DFT results

Q: What does DFT (PBEsol) give for the band of the rock of CH3 bonded to Si (the 2nd highest in wavenumber of 3 such; 2 modes per cell) at the reacting site after the step O-H* + SiMe3(NMe2) → O-SiMe3* + HNMe2 on hydroxylated MgO(111), with 13.1 bridging OH per nm² (0.9 nm² cell) (remark: not checked against measurements; the product may have lower forms; rough, from few k-points)?
A: The IR intensity per cell summed over both in-plane directions is 47 km/mol.

Q: What does ωB97M-V//r2SCAN+rVV10 give for the ligand transfer F* + TiCl4 → Cl* + TiFCl3, which hands Cl to a top Al atom (originally bonded to 2 O and 2 F) on fluorinated α-Al₂O₃ (0001) surface with an F coverage of 10.2 nm⁻² (cell area 1.37 nm²) (remark: r2SCAN+rVV10 missed its lab check on barriers; a higher saddle may lie on the way; a lower path may exist; the starting site has a lower form)?
A: The reaction barrier with respect to the adsorbed reactant is 0.02 eV, the saddle-point energy relative to the separated reactants is -0.83 eV, the reverse barrier from the adsorbed products is 0.20 eV and the overall barrier height with desorption, max(Ej − Ei) for state j after state i is 0.96 eV.

Q: What does hybrid DFT (HSE06) give for the Σ3 (22-1)/(001)[1-10] asymmetric tilt grain boundary in diamond-cubic Si (remark: from thin grains and few k-points, so it can be tenths of an eV off; the two grains' band edges are offset, which narrows the gap)?
A: The calculated forbidden gap is 0.77 eV, the energy of the highest occupied state relative to the bulk valence-band top is 0.24 eV and the energy of the lowest empty state relative to the bulk conduction-band edge is -0.09 eV.

Task: estimate the DFT (r2SCAN) result for wurtzite GaN with Zn on 12.5% of the cation sites and Zr on 12.5% of the cation sites (stress-free, one quasi-random Ga36Zn6Zr6N48 cell, lowest unconstrained path found for polarization reversal in 48 formula units) (remark: not checked against measurements).
Answer: ferroelectric switching barrier 86.8 meV per formula unit

Task: estimate the HSE06 on r2SCAN geometries result for Ge (Fd-3m) with Sb on 1.56% of the Ge sites (6.8×10²⁰ cm⁻³) (periodic array of neutral dopants, at the undoped r2SCAN lattice, no spin-orbit coupling, conduction band edge taken at L) (remark: not checked against measurements).
Answer: rms electron–defect scattering matrix element of the dopant multiplied by supercell volume Ω, for q = 0.96 Å⁻¹ at 0.02 eV from the conduction band edge 6 eV Å³

Q: What does optB88-vdW//PBE0-D3(BJ) give for the gas-phase reaction Al(CH3)I2 → AlI + CH3I (remark: the same calculation in ωB97M-V missed its lab check on main-group barriers)?
A: The activation enthalpy at 298 K (one step) is 330.1 kJ mol⁻¹.

Q: What does r2SCAN+rVV10 give for wurtzite AlN with 12.5% Li and 12.5% P on the cation sublattice (fully relaxed Al₃₆Li₆P₆N₄₈ supercell, one special quasi-random structure) (remark: this method missed its lab check)?
A: The ε∞,⊥ is 4.41 and the electronic dielectric constant along [0001] is 4.61.

Q: What does r2SCAN+rVV10 give for orthorhombic Hf₀.₅Zr₀.₅O₂ (space group Pbca, antipolar) (εxx = εyy = -3% referred to the polar phase's (111) plane, this phase's own lowest-energy orientation, one SQS realization, Hf₁₆Zr₁₆O₆₄) (remark: not checked against measurements)?
A: The relative energy (polar Pca2_1 film = 0) is -26.4 meV per formula unit.